Computed values

crystal; space group; case; functional; remark; result
beta-quartz SiO2; -; +2.4% uniaxial strain along [0001], other dimensions held; GGA-PBEsol; -; "energy relative to the unstrained cell 4.868 meV/atom; uniaxial stress, positive in tension 4.603 GPa"
Sr2Zn2As3; C2/m; -1.2% biaxial strain in the (001) plane; N12; -; "energy relative to the unstrained cell 2.573 meV/atom; mean in-plane stress, positive in tension -1.341 GPa"
MgCdRh8Zn4Si2; I4/mmm, #139; +4.5% shear strain between [001] and [100]; PET-OMAD-S (machine-learned potential); -; "energy relative to the unstrained cell 8.842 meV/atom; shear stress 4.675 GPa"
PtNi7; P-6m2, #187; +2.4% biaxial strain in the (0001) plane; GGA-PBEsol; doubtful; energy relative to the unstrained cell 15.42 meV/atom